Crystal	Symmetry	Case	Method	Computed widest gap near the Fermi level [eV]	Computed gap between filled and empty levels [eV]
RbAgSe$_3$	#15	Cl replacing Se (4-fold site), 1 in 18	PBEsol+D3(BJ)	0.645	0.000